Calculated properties

- La3 Ni6 Sb5 [#59]: r2SCAN ωp 2.60 eV, root mean square (RMS) electron velocity on the Fermi surface 2.88 ×10⁵ m/s, resistivity–mean free path product (ρλ) 22.4 ×10⁻¹⁶ Ω m², min. plasma freq. 1.91 eV, maximum plasma energy ħω_p 3.42 eV, product of bulk resistivity and mean free path (ρ0λ) along the optimal axis 13.8 ×10⁻¹⁶ Ω m²
- Co1 Mo1 Ti2 [#225]: r2SCAN ωp 5.09 eV, root mean square (RMS) electron velocity on the Fermi surface 3.72 ×10⁵ m/s, resistivity–mean free path product (ρλ) 8.67 ×10⁻¹⁶ Ω m², charge-current spin polarization Pj 0.0 %